α-cristobalite SiO2(101) with 4.9 Q³ silanols/nm², Zr atom (in C16H42N4Zr; bonded to 4 N, and to O of the surface) of reacted Zr(NEt2)4 (turned into C16H42N4Zr (with H2 from the slab, on O)), at a coverage of 0.61/nm² / HSE06 ΔSCF on r2SCAN+rVV10 geometries (remark: its lab check passed, but had no case like this; its calibration, in a metal, may not carry over; other products may be lower; less sure for a transition metal in a compound) / Zr 3d5/2 XPS peak position on a binding-energy scale zeroed at the adsorbate-free surface's vacuum level and calibrated with one measured line: 187.00 eV
amorphous InGaZnO4 quenched at 270 K/ps, In atom (bonded to 6 O at 2.10 to 2.27 Å), sample 2, generated by quenching, no defect introduced / HSE06 on r2SCAN geometries (remark: such values missed their lab check, which had only other elements; a learned potential made the glass) / C_Q (e²qQ/h) of ¹¹⁵In: -201 MHz
pristine Ru(0001), reaction HfCp(OMe)3 → Hf(C5H5)(OMe)2* + OMe* (HfCp(OMe)3 = (cyclopentadienyl)trimethoxohafnium) at a full inhibitor layer of butanethiol (bound by BuSH → C4H9S* + ½ H2; 5.7 per nm²), supercell area 1.57 nm², p_gas = 10 Pa / transition-state theory on optB88-vdW//r2SCAN+rVV10 (remark: not checked against measurements; a structure isn't fully relaxed; from a constrained structure, not a true saddle; with estimated vibrations) / log10(k/s⁻¹) from the adsorbed state at 250 °C: -53.4
a-HfO2 with a surface OH coverage of 6.7 per nm², reaction OH* + ethanedithiol → C2H5S2* + H2O (ethanedithiol = 1,2-ethanedithiol), supercell area 1.19 nm², p_gas = 10 Pa / transition-state theory on optB88-vdW//r2SCAN+rVV10 (remark: not checked against measurements; one patch of a glass that a learned potential made; the product isn't quite the equation's) / Arrhenius activation energy for desorption of the gaseous product at 250 °C: 0.41 eV / lg(k_des/s⁻¹) for gaseous product desorption, T = 250 °C: 12.7
hydrogen-terminated Si(001)-2×1 surface, reaction Ge2H6(g) + H* → GeH3* + GeH4(g) (exchange with a surface group; the molecule's Ge atom gives one of its own H atoms to the leaving group, and takes the surface's) at a surface Si atom, surface supercell of 2.36 nm² / transition-state theory on RPBE//r2SCAN+rVV10 (remark: not checked against measurements; a lower path may exist) / log10 of the reaction rate per free site in s⁻¹ from the gas at 1 Torr and 400 °C: -11.1 / log10 of the reaction rate per free site in s⁻¹ from the gas at 1 Torr and 600 °C: -7.9 / log10 of the reaction rate per free site in s⁻¹ from the gas at 1 Torr and 800 °C: -5.8 / log10 of the reaction rate per free site in s⁻¹ from the gas at 1 Torr and 1000 °C: -4.3
elementary step CH3CHCH* + * → CH3CCH* + H* on W(110) / harmonic transition-state theory on RPBE//rev-vdW-DF2 (remark: the saddle is mainly another motion than the bond's breaking) / log10(kf/s⁻¹) at 200 °C: 12.4 / log10(kf/s⁻¹) at 300 °C: 12.4 / log10(kf/s⁻¹) at 400 °C: 12.4 / log10 kb (s⁻¹ per site, unit coverages) at 300 °C: 0.0